DFT results

HISS run on MgScCuSn in F-43m finished: aggregate compressional wave velocity VP = 4.588 km s⁻¹, transverse sound velocity vt of the polycrystalline aggregate = 2.413 km s⁻¹, θD from elastic constants = 299.4 K
HSE12 run on La2Rh4NiPdB2 in I4/mmm finished: aggregate compressional wave velocity VP = 5.158 km s⁻¹, transverse sound velocity vt of the polycrystalline aggregate = 2.553 km s⁻¹, θD from elastic constants = 345.3 K